Computed values

r2SCAN+U predicts that MnP2O7 [P-1] has a mean Bader basin volume (Mn) of 6.5 Å³, a mean Bader basin volume (P) of 2.8 Å³ and a mean Bader basin volume (O) of 14.9 Å³.
r2SCAN meta-GGA predicts that KInMo2O8 [Pnma] has a mean Bader basin volume (K) of 20.7 Å³, a mean Bader basin volume (In) of 11.4 Å³, a mean Bader basin volume (Mo) of 10.9 Å³ and a mean Bader basin volume (O) of 16.9 Å³.
r2SCAN+rVV10 predicts that AgAc2RbS4 [Cmcm] has a mean Bader basin volume (Rb) of 28.6 Å³, a mean Bader basin volume (Ag) of 21.3 Å³, a mean Bader basin volume (Ac) of 24.8 Å³ and a mean Bader basin volume (S) of 33.8 Å³.
r2SCAN meta-GGA predicts that Y3O8Se2Cl [Pnma] has a mean Bader basin volume (Y) of 12.6 Å³, a mean Bader basin volume (Se) of 17.5 Å³, a mean Bader basin volume (Cl) of 27.5 Å³ and a mean Bader basin volume (O) of 14.4 Å³.
r2SCAN meta-GGA predicts that cubic SrSnO3 [Pm-3m] has a mean Bader basin volume (Sr) of 16.8 Å³, a mean Bader basin volume (Sn) of 9.1 Å³ and a mean Bader basin volume (O) of 13.7 Å³.
r2SCAN meta-GGA gives Al3W4Sc2C3 [C2/c] a mean Bader basin volume (Sc) of 10.8 Å³, a mean Bader basin volume (W) of 18.7 Å³, a mean Bader basin volume (Al) of 13.7 Å³ and a mean Bader basin volume (C) of 10.7 Å³.
r2SCAN meta-GGA predicts that Ga5Pd5Sr2 [Pmmm] has a mean Bader basin volume (Sr) of 18.1 Å³, a mean Bader basin volume (Pd) of 20.1 Å³ and a mean Bader basin volume (Ga) of 17.4 Å³.
r2SCAN meta-GGA predicts that In3TiZr12 [P4/mmm] has a mean Bader basin volume (Zr) of 21.0 Å³, a mean Bader basin volume (Ti) of 17.8 Å³ and a mean Bader basin volume (In) of 28.8 Å³.
r2SCAN meta-GGA predicts that Ni2TbB2C [I4/mmm] has a mean Bader basin volume (Tb) of 14.5 Å³, a mean Bader basin volume (Ni) of 11.8 Å³, a mean Bader basin volume (B) of 6.5 Å³ and a mean Bader basin volume (C) of 13.6 Å³.
r2SCAN+rVV10 gives C12H15Cl3NO5P [P21] a mean Bader basin volume (C) of 8.2 Å³, a mean Bader basin volume (H) of 6.2 Å³, a mean Bader basin volume (P) of 3.6 Å³, a mean Bader basin volume (O) of 15.9 Å³, a mean Bader basin volume (N) of 10.5 Å³ and a mean Bader basin volume (Cl) of 27.2 Å³.
r2SCAN+rVV10 predicts that SrPd2Bi2 [P21/m] has a mean Bader basin volume (Sr) of 20.5 Å³, a mean Bader basin volume (Pd) of 23.6 Å³ and a mean Bader basin volume (Bi) of 28.9 Å³.
r2SCAN+rVV10 gives C10H18N8O14U [P-1] a mean Bader basin volume (U) of 14.6 Å³, a mean Bader basin volume (C) of 9.9 Å³, a mean Bader basin volume (O) of 15.7 Å³, a mean Bader basin volume (N) of 8.3 Å³ and a mean Bader basin volume (H) of 5.8 Å³.
r2SCAN meta-GGA predicts that Mg2NiZn2 [Ibam] has a mean Bader basin volume (Mg) of 7.3 Å³, a mean Bader basin volume (Ni) of 18.4 Å³ and a mean Bader basin volume (Zn) of 23.9 Å³.
r2SCAN meta-GGA predicts that Fe2Rh9Pd [P4/mmm] has a mean Bader basin volume (Fe) of 9.8 Å³, a mean Bader basin volume (Rh) of 14.5 Å³ and a mean Bader basin volume (Pd) of 13.9 Å³.
r2SCAN meta-GGA gives Sn2Au2Ba [P4/nmm] a mean Bader basin volume (Ba) of 27.1 Å³, a mean Bader basin volume (Au) of 27.9 Å³ and a mean Bader basin volume (Sn) of 24.4 Å³.
r2SCAN meta-GGA predicts that Pt5ScGe [P4/mmm] has a mean Bader basin volume (Sc) of 9.1 Å³, a mean Bader basin volume (Pt) of 18.5 Å³ and a mean Bader basin volume (Ge) of 11.1 Å³.
r2SCAN meta-GGA predicts that V8Al4C3N [P-3m1] has a mean Bader basin volume (V) of 10.3 Å³, a mean Bader basin volume (Al) of 16.4 Å³, a mean Bader basin volume (C) of 10.3 Å³ and a mean Bader basin volume (N) of 9.5 Å³.
r2SCAN meta-GGA predicts that IrCr5 [P4/mmm] has a mean Bader basin volume (Cr) of 11.9 Å³ and a mean Bader basin volume (Ir) of 19.2 Å³.
r2SCAN meta-GGA gives Zn2Ni3Mn [P4/mmm] a mean Bader basin volume (Mn) of 10.8 Å³, a mean Bader basin volume (Ni) of 12.5 Å³ and a mean Bader basin volume (Zn) of 11.3 Å³.
r2SCAN meta-GGA predicts that YRh2Au [P4/mmm] has a mean Bader basin volume (Y) of 12.7 Å³, a mean Bader basin volume (Rh) of 17.9 Å³ and a mean Bader basin volume (Au) of 19.9 Å³.
r2SCAN+rVV10 gives C14H4N2O8Pb2 [C2/c] a mean Bader basin volume (Pb) of 24.1 Å³, a mean Bader basin volume (C) of 8.5 Å³, a mean Bader basin volume (O) of 16.1 Å³, a mean Bader basin volume (N) of 12.8 Å³ and a mean Bader basin volume (H) of 5.0 Å³.
r2SCAN meta-GGA predicts that Ni2PdPt [Pmmm] has a mean Bader basin volume (Ni) of 10.3 Å³, a mean Bader basin volume (Pd) of 14.8 Å³ and a mean Bader basin volume (Pt) of 16.5 Å³.
r2SCAN+rVV10 predicts that RbAg2Cd2Cl7 [I4/mmm] has a mean Bader basin volume (Rb) of 30.2 Å³, a mean Bader basin volume (Ag) of 18.4 Å³, a mean Bader basin volume (Cd) of 15.6 Å³ and a mean Bader basin volume (Cl) of 28.8 Å³.
r2SCAN meta-GGA gives Zr3N [Cmme] a mean Bader basin volume (Zr) of 19.7 Å³ and a mean Bader basin volume (N) of 12.7 Å³.
r2SCAN meta-GGA predicts that lithium aluminum tetrafluoride (LiAlF4) [P21/c] has a mean Bader basin volume (Li) of 3.0 Å³, a mean Bader basin volume (Al) of 3.0 Å³ and a mean Bader basin volume (F) of 13.0 Å³.
r2SCAN meta-GGA predicts that Hg2Cs3F7 [I4/mmm] has a mean Bader basin volume (Cs) of 34.9 Å³, a mean Bader basin volume (Hg) of 17.4 Å³ and a mean Bader basin volume (F) of 15.7 Å³.
r2SCAN+rVV10 predicts that V2S [P4/nmm] has a mean Bader basin volume (V) of 11.7 Å³ and a mean Bader basin volume (S) of 19.4 Å³.
r2SCAN meta-GGA gives Nb5O12F [Pmma] a mean Bader basin volume (Nb) of 8.9 Å³, a mean Bader basin volume (O) of 13.3 Å³ and a mean Bader basin volume (F) of 13.7 Å³.
r2SCAN meta-GGA gives Pd4Pt5Ga4 [I4/m] a mean Bader basin volume (Pd) of 15.8 Å³, a mean Bader basin volume (Pt) of 17.6 Å³ and a mean Bader basin volume (Ga) of 10.4 Å³.
r2SCAN meta-GGA gives tricopper silicide (Cu3Si) [P63/mmc] a mean Bader basin volume (Cu) of 12.3 Å³ and a mean Bader basin volume (Si) of 13.0 Å³.
r2SCAN meta-GGA predicts that Al3RhScY2Ge2 [Amm2] has a mean Bader basin volume (Y) of 15.4 Å³, a mean Bader basin volume (Sc) of 11.9 Å³, a mean Bader basin volume (Rh) of 33.0 Å³, a mean Bader basin volume (Al) of 11.3 Å³ and a mean Bader basin volume (Ge) of 30.1 Å³.
r2SCAN+rVV10 predicts that C6H14N2O10 [P-1] has a mean Bader basin volume (C) of 6.1 Å³, a mean Bader basin volume (H) of 3.2 Å³, a mean Bader basin volume (O) of 15.8 Å³ and a mean Bader basin volume (N) of 6.8 Å³.